DFT results

Compound & Space group & System & Theory & Work function φ [eV] \\
\hline
OSiYb$_{3}$ (121) & #62 & - & r2SCAN+rVV10 & 2.89 \\
CaBe2Ge2-type Ir$_{2}$Si$_{2}$Tb (112) & - & - & r2SCAN meta-GGA & 4.32 \\
LiS$_{4}$Sc$_{3}$ (01$\bar{1}$5) & #166 & - & r2SCAN meta-GGA & 3.16 \\
Tb3Pd3Ga8 & Cmcm & (132) surface & r2SCAN meta-GGA & 4.05 \\
Dy$_{4}$Ge$_{6}$Mg$_{7}$ (001) & #12 & - & r2SCAN meta-GGA & 3.12 \\
Al$_{6}$Ni$_{3}$Ru$_{2}$ (100) & #71 & no spin & r2SCAN meta-GGA & 4.83 \\
Zr2N & I41/amd & (100) surface & r2SCAN+rVV10 & 3.20 \\
Hf$_{4}$IrMnOs$_{2}$ (101) & #123 & no spin & r2SCAN meta-GGA & 3.78 \\
GeNi (100) & #198 & no spin & r2SCAN meta-GGA & 4.60 \\
P$_{3}$W (301) & #62 & - & r2SCAN meta-GGA & 5.07 \\
GaTh2N2 & P4/nmm & (110) surface & DFT-LDA & 2.59 \\
BIrPt (011) & #62 & - & r2SCAN+rVV10 & 5.41 \\
CV$_{2}$ (01$\bar{1}$1) & #164 & - & r2SCAN meta-GGA & 4.70 \\
GeHf$_{2}$Te$_{2}$ (0001) & #194 & - & r2SCAN+D4 & 4.86 \\
AlCa$_{3}$Ge$_{2}$ (102) & #62 & - & r2SCAN meta-GGA & 2.92 \\
Co$_{3}$Fe$_{2}$Si (11$\bar{2}$0) & #164 & - & r2SCAN meta-GGA & 4.87 \\
MnAuSn & F-43m & (100) surface & r2SCAN meta-GGA & 4.43 \\
BRuZr (211) & #51 & - & r2SCAN meta-GGA & 4.03 \\
Heusler MnRh$_{2}$Sn (331) & - & - & r2SCAN meta-GGA & 4.32 \\
H$_{2}$LaNiSn (10$\bar{1}$3) & #194 & no spin & r2SCAN meta-GGA & 3.45 \\
GaNi$_{2}$Si$_{2}$ (001) & #139 & no spin & r2SCAN meta-GGA & 4.56 \\
AlNbRu$_{2}$ (211) & #225 & - & r2SCAN meta-GGA & 4.05 \\
Ni3Pt2Ga10 & R-3m & (01-15) surface, no spin & r2SCAN meta-GGA & 4.46 \\
Pt$_{2}$Zn (102) & #139 & - & r2SCAN meta-GGA & 5.04 \\